DFT results

Formula & Space group & Method & Result \\
\hline
VMnFeRu intermetallic & F$\bar{4}$3m, no. 216 & DFT (r2SCAN) & Ru 4d orbital occupancy per atom 7.4; occupied Ru 4d band centre relative to E$_F$ -3.08 eV \\
Sn$_3$(P$_2$O$_7$)$_2$ & P2$_1$/c, no. 14 & DFT (r2SCAN) & Sn 5s orbital occupancy per atom 1.4; occupied Sn 5s band centre relative to the VBM -3.60 eV; Sn 5p orbital occupancy per atom 0.9; occupied Sn 5p band centre relative to the VBM -4.44 eV; P 3p orbital occupancy per atom 1.1; occupied P 3p band centre relative to the VBM -6.14 eV \\
RbEuBi & P4/nmm & r2SCAN+rVV10 & Rb 4p orbital occupancy per atom 6.0; occupied Rb 4p band centre relative to the VBM -12.82 eV; Eu 5d orbital occupancy per atom 1.3; Eu 4f orbital occupancy per atom 6.9; occupied Eu 4f band centre relative to the VBM -0.08 eV; Bi 6s orbital occupancy per atom 1.6 \\
palladium silver antimonide Pd$_9$AgSb$_2$ & P4/mmm, no. 123 & DFT (r2SCAN) & Pd 4d orbital occupancy per atom 9.4; occupied Pd 4d band centre relative to E$_F$ -2.58 eV; Ag 4d orbital occupancy per atom 9.8; occupied Ag 4d band centre relative to E$_F$ -4.15 eV; Sb 5s orbital occupancy per atom 1.6; occupied Sb 5s band centre relative to E$_F$ -9.82 eV \\
Cs$_2$BiWO$_4$(PO$_4$) & Ibca, no. 73 & DFT (r2SCAN) & Cs 5p orbital occupancy per atom 5.9; occupied Cs 5p band centre relative to the VBM -6.25 eV; Bi 6s orbital occupancy per atom 1.9; occupied Bi 6s band centre relative to the VBM -7.58 eV; Bi 6p orbital occupancy per atom 1.2; occupied Bi 6p band centre relative to the VBM -3.99 eV \\
Cu2SO4 & C2/c & DFT (r2SCAN) & Cu 3d orbital occupancy per atom 9.7; occupied Cu 3d band centre relative to the VBM -1.33 eV; S 3p orbital occupancy per atom 1.3; occupied S 3p band centre relative to the VBM -9.53 eV; O 2p orbital occupancy per atom 4.7; occupied O 2p band centre relative to the VBM -6.21 eV \\
ScZrPd$_3$ intermetallic & C2/m, no. 12 & DFT (r2SCAN) & Sc 3d orbital occupancy per atom 1.7; occupied Sc 3d band centre relative to E$_F$ -2.40 eV; Zr 4d orbital occupancy per atom 2.9; occupied Zr 4d band centre relative to E$_F$ -2.67 eV; Pd 4d orbital occupancy per atom 9.2; occupied Pd 4d band centre relative to E$_F$ -3.50 eV \\
NiRhCm$_2$O$_6$ & P2$_1$/c, no. 14 & r2SCAN+U & Cm 5f orbital occupancy per atom 7.1; centre of gravity of the filled curium 5f states with respect to the Fermi energy -1.49 eV; O 2p orbital occupancy per atom 4.9; occupied O 2p band centre relative to E$_F$ -3.52 eV \\